Computed values

TASK predicts that CaO has a theoretical direct band gap of 5.642 eV. Measurements on it find a smallest direct gap of 6.88 eV (NaCl structure, 2 K, at X). GW (G0W0 from r²SCAN) predicts that Ca<sub>4</sub>SbCl<sub>5</sub> in Immm has a theoretical direct band gap of 3.051 eV. HSE06 predicts that InGa2AlSb4 in I-4 (+3% uniaxial strain along [110], other dimensions held) has a theoretical direct band gap of 0.659 eV, an energy relative to the unstrained structure of 8.025 meV per atom and a tension-positive uniaxial stress of 2.744 GPa. HSE06 gives Mg2SnSiN4 in I-42m a theoretical direct band gap of 3.206 eV. TPSSh predicts that Li<sub>2</sub>LaBiTe<sub>4</sub> in P2/m has a theoretical direct band gap of 1.942 eV. HSE06 predicts that SrLaNO in R3m has a theoretical direct band gap of 2.682 eV. HISS predicts that BeHg<sub>3</sub>S<sub>4</sub> in P-43m has a theoretical direct band gap of 1.910 eV. r²SCAN gives Ga<sub>3</sub>NP<sub>2</sub> in Imm2 a theoretical direct band gap of 0.701 eV.